DFT results

vanadium dioxyfluoride in Cc, #9 / DFT-r2SCAN / calculated density: 3.49 g/cm3 / formation energy ΔEcp relative to the most competing phases: 52 meV/atom / cohesive energy per atom: 5.40 eV/atom
K5Pd2As2 in Cmcm, #63 / DFT-r2SCAN / calculated density: 3.46 g/cm3 / formation energy ΔEcp relative to the most competing phases: 12 meV/atom / cohesive energy per atom: 2.45 eV/atom / density of states at the Fermi energy: 0.33 per eV per atom
cryolite-type sodium hexafluoroscandate / r2SCAN+rVV10 / magnetization M: 0.0 Bohr magnetons per atom
K4H3(OH) in Cm, #8 / vdW-DF-cx / V/N: 20 Å³/atom
lanthanum trialuminide in Pm-3m, #221 / anisotropic Eliashberg theory in PBEsol / anisotropic Eliashberg Tc: 0.8 K
YBiXe2F6 in Fm-3m, #225 / DFT-r2SCAN / total (electronic + ionic) dielectric constant: 15
LiMg3Pd4Sb4 in P-43m, #215 / DFT-r2SCAN / optical transmission window width above the lowest-energy plasmon: 0.01 eV / width of the spectral range with hyperbolic behavior: 0.00 eV / C* (CIE L*C*h): 60 / CIELAB L*: 75 / a*: 27 / b* color value (+ yellow, − blue): 53
Na5(CN2)2(N3) in I4/mmm, #139, start: r²SCAN / G₀W₀@r2SCAN / smallest vertical quasi-particle gap at the G₀W₀ level with an r²SCAN reference: 5.55 eV / ΔEg (direct minus fundamental, G0W0 from r²SCAN): 0.00 eV